Simulation summary

At the rev-vdW-DF2 level, Ac2SiI2 (P-3m1, #164) shows a K0 of 22 GPa.
At the r2SCAN level, intermetallic Re5Fe3 (Cmmm, #65) shows a K0 of 357 GPa.
At the PBEsol level, intermetallic Rh2CoBi (I4/mmm, #139) shows a K0 of 189 GPa.
At the PET-OMat-S (machine-learned potential) level, barium strontium mercury oxide (Ba2SrHgO4) (P2/m, #10) shows a K0 of 49 GPa.